DFT results

Sc₃Hf₃TaN₈ in R3̄m, no. 166 by DFT-r2SCAN => heat of formation -1.92 eV/atom